DFT results

Disorder due to antisite defects in tetragonal Al3 Os2 (I4/mmm, tetragonal) (long-range order parameter 0.75, where 1 is ordered and 0 random, begun with parallel moments) was studied in r2SCAN on PBEsol geometries (remark: some moments ended antiparallel, which may not be the lowest order; this functional tends to overestimate metals' moments), where its site-averaged absolute magnetic moment equals 0.02 Bohr magnetons and its largest local magnetic moment magnitude equals 1.41 Bohr magnetons.
Hydrogen atoms inserted at random interstitial positions in hexagonal cobalt (Co) (P6₃/mmc, hexagonal) (6.2 defects per 100 lattice sites, initialized ferromagnetically) was studied in r2SCAN on PBEsol geometries (remark: this functional tends to overestimate metals' moments), where its site-averaged absolute magnetic moment equals 1.65 Bohr magnetons and its largest local magnetic moment magnitude equals 1.85 Bohr magnetons.